ThNiSn (F-43m), neutral Ni vacancy by DFT (r2SCAN) → total magnetic moment difference (cell with one vacancy minus perfect cell) 0.00 μ_B
SbO(PO4) (C2/c), neutral V(Sb) by r2SCAN+rVV10 → total magnetic moment difference (cell with one vacancy minus perfect cell) 1 μ_B
Bi2(SO4)3 (C2/c), neutral O vacancy by DFT (r2SCAN) → total magnetic moment difference (cell with one vacancy minus perfect cell) 0.00 μ_B
CuGeAsTe (R3m), neutral V(Cu) by r2SCAN+rVV10 → total magnetic moment difference (cell with one vacancy minus perfect cell) 0.00 μ_B
Y6GaSe3S2 (C2/m), neutral V(Ga) by r2SCAN+rVV10 → total magnetic moment difference (cell with one vacancy minus perfect cell) 0.00 μ_B
CdAlSbS (R3m), neutral V(S) by r2SCAN+rVV10 → total magnetic moment difference (cell with one vacancy minus perfect cell) 0.00 μ_B
MgZrO3 (R3c), neutral V(O) by DFT (r2SCAN) → total magnetic moment difference (cell with one vacancy minus perfect cell) 0.00 μ_B
MgSiO3 (Pbca), neutral V(O) by DFT (r2SCAN) → total magnetic moment difference (cell with one vacancy minus perfect cell) 0.00 μ_B
MgAg12Zn6 (R-3), neutral V(Mg) by DFT (r2SCAN) → total magnetic moment difference (cell with one vacancy minus perfect cell) 0.00 μ_B
YCuTe2 (P3m1), neutral V(Cu) by DFT (r2SCAN) → total magnetic moment difference (cell with one vacancy minus perfect cell) 0.00 μ_B
Pb4Ti3TeO13 (R3m), neutral O vacancy by r2SCANh → total magnetic moment difference (cell with one vacancy minus perfect cell) 0.00 μ_B
monoclinic BaBiO3 (C2/m), neutral O vacancy by DFT (r2SCAN) → total magnetic moment difference (cell with one vacancy minus perfect cell) 0.00 μ_B
ZrTi2O6 (P-31m), neutral V(O) by DFT (r2SCAN) → total magnetic moment difference (cell with one vacancy minus perfect cell) 2 μ_B
Ge8Te7Se (R3m), neutral V(Ge) by r2SCAN+rVV10 → total magnetic moment difference (cell with one vacancy minus perfect cell) 0.00 μ_B
CuIn3P2Te2 (P-4m2), neutral V(Cu) by r2SCAN+rVV10 → total magnetic moment difference (cell with one vacancy minus perfect cell) 0.00 μ_B
Tb2Ir2Ga (C2/c), neutral V(Tb) by DFT (r2SCAN) (remark: 4f moments left out) → total magnetic moment difference (cell with one vacancy minus perfect cell) 0.00 μ_B